Zr4LiAg (P4/mmm) by HSE06 → density of states within about 0.4 eV of the Fermi level 0.519 states/eV per atom, highest zone-centre vibration of the computed cell 375.6 cm⁻¹